Simulation summary

crystal; space group; case; theory; remark; result
rhombohedral YNi2In; R-3m; (11-20) slab, 8.8-Å-thick slab; DFT-PBEsol; -; N(E) within ~0.2 eV of E_F 0.745 states/eV per atom
tetragonal La2ZnIn; P4/mmm; -; DFT-r2SCAN; -; "N(E) within ~0.2 eV of E_F 0.852 states/eV per atom; mean Fermi speed 2.840 10⁵ m/s"
tetragonal CaZnGa3; I4mm; (100) slab, 6.2-Å-thick slab; HSEsol; -; N(E) within ~0.2 eV of E_F 0.339 states/eV per atom
hexagonal Sc3PtGa5; P-62m; (10-10) slab, 11.4-Å-thick slab; r2SCAN+SOC; -; N(E) within ~0.2 eV of E_F 0.524 states/eV per atom
tetragonal SrMgHfPt2; I-4m2; (100) slab, 4.3-Å-thick slab; HISS+SOC; doubtful; N(E) within ~0.2 eV of E_F 0.590 states/eV per atom
ordered NbW0.5Mo0.5; -; (110)-oriented film, roughly 9 Å in thickness, outermost Mo sites occupied by Ta; DFT-PBEsol; -; N(E) within ~0.2 eV of E_F 0.887 states/eV per atom
orthorhombic Ti3W; Cmcm; -; TM; -; N(E) within ~0.2 eV of E_F 1.520 states/eV per atom
trigonal InAuCuBi; P3m1; -; DFT-PBEsol; -; "N(E) within ~0.2 eV of E_F 0.334 states/eV per atom; mean Fermi speed 10.36 10⁵ m/s"
AuZn2Ga; -; (110)-oriented film, approximately 7 Å thick; WC; -; N(E) within ~0.2 eV of E_F 0.254 states/eV per atom
monoclinic NiAuSn6; C2/m; (110) slab, 9.9-Å-thick slab; HSEsol; -; N(E) within ~0.2 eV of E_F 0.422 states/eV per atom
tetragonal Ti5AlPb2; I4/mcm; (101) slab, 11.6-Å-thick slab; DFT-r2SCAN; -; N(E) within ~0.2 eV of E_F 1.141 states/eV per atom
tetragonal ordered W0.1Mo0.9; P4/mmm; -; DFT-PBEsol; doubtful; N(E) within ~0.2 eV of E_F 0.609 states/eV per atom
tetragonal YPd7Si2; I4/mmm; (100) slab, 4.0-Å-thick slab; HSE12; -; N(E) within ~0.2 eV of E_F 0.315 states/eV per atom
Pd2Zn5; -; (100)-oriented film, approximately 13 Å thick; DFT (LDA); -; N(E) within ~0.2 eV of E_F 0.347 states/eV per atom
tetragonal YbPb; P4/mmm; (101) slab, 5.5-Å-thick slab; DFT-r2SCAN; doubtful; N(E) within ~0.2 eV of E_F 2.177 states/eV per atom
Fe3AlSi2; P4/mmm; -; DFT-PBEsol; -; "N(E) within ~0.2 eV of E_F 0.626 states/eV per atom; Hill shear modulus 144.9 GPa; Hill-averaged Young's modulus 361.4 GPa; C11 422.0 GPa; C12 153.9 GPa; C13 147.6 GPa"
Sr2AuCu; P21/m; (010) surface, 8.9 Å film; DFT-r2SCAN; -; N(E) within ~0.2 eV of E_F 0.458 states/eV per atom
Ba5Ga; P4/mmm; (110) surface, 8.8 Å film; DFT-HSE06; -; N(E) within ~0.2 eV of E_F 1.210 states/eV per atom
Ir2In3; -; (0001)-oriented film, roughly 11 Å in thickness, outermost In sites occupied by Cd; optB88-vdW; -; N(E) within ~0.2 eV of E_F 0.456 states/eV per atom
tetragonal Co3Si; I4/mmm; (100) slab, 7.1-Å-thick slab; EV93; -; "N(E) within ~0.2 eV of E_F 1.156 states/eV per atom; spin polarisation of the electronic states near the Fermi level -59.80 %; highest spin magnetic moment among all atomic sites 1.798 μ_B"
tetragonal Co3Pt; I4/mmm; (100) slab, 7.2-Å-thick slab; DFT-PBEsol; -; "N(E) within ~0.2 eV of E_F 1.214 states/eV per atom; spin polarisation of the electronic states near the Fermi level -73.81 %; highest spin magnetic moment among all atomic sites 1.972 μ_B"
orthorhombic SrZnGa; Imm2; (100) slab, 9.2-Å-thick slab; BEEF-vdW; -; N(E) within ~0.2 eV of E_F 0.560 states/eV per atom
monoclinic Na5GaGe2; P21/m; (100) slab, 11.1-Å-thick slab; WC; -; N(E) within ~0.2 eV of E_F 0.104 states/eV per atom
orthorhombic LaNi2SbN; Cmcm; (100) slab, 3.8-Å-thick slab; r2SCAN+rVV10; -; N(E) within ~0.2 eV of E_F 0.556 states/eV per atom